Calculated properties

[PBEsol] ZrTiSi2 [Pmc21], (010) surface, 15.5 Å film (remark: doubtful: it includes the strain energy of another functional's geometry): specific surface energy = 2.54 J m-2
[LDA] ordered Zr0.5Ti0.5N (11-20) [P-6m2], t_film = 4.6 Å (remark: doubtful: it includes the strain energy of another functional's geometry): specific surface energy = 2.84 J m-2
[RPBE] SiCO4 [C2221], (110) surface, 4.5 Å film (remark: doubtful: it includes the strain energy of another functional's geometry): specific surface energy = 0.37 J m-2
[PBE] AgAuCd2Sb2 (11-20) [R3m], t_film = 4.7 Å: specific surface energy = 0.27 J m-2
[PBE] TiMo3CN [Imm2], (100) surface, 4.3 Å film: specific surface energy = 2.03 J m-2
[PBE] Nb2AlC MAX phase [P63/mmc], (11-20) surface, 7.8 Å film: specific surface energy = 2.60 J m-2
[BLYP] tantalum disilicide (TaSi2) [I4/mmm], (001) surface, t_film = 16.3 Å (remark: doubtful: it includes the strain energy of another functional's geometry): specific surface energy = 1.23 J m-2
[PBE] tetragonal rutile vanadium(IV) oxide (001), t_film = 7.1 Å: specific surface energy = 1.25 J m-2
[PBEsol] Ti2CO2 (100) [I-4m2], t_film = 4.9 Å: specific surface energy = 1.30 J m-2
[r2SCAN] GeSiO4 [P2/c], (001) surface, 4.7 Å film (remark: doubtful: it includes the strain energy of another functional's geometry): specific surface energy = 0.77 J m-2
[PBE] ordered Hf0.5Zr0.5Si2 (100) [Pmma], t_film = 3.7 Å: specific surface energy = 1.56 J m-2
[RPBE] BAlN2 (010) [Pmn21], t_film = 5.0 Å (remark: doubtful: it includes the strain energy of another functional's geometry): specific surface energy = 5.02 J m-2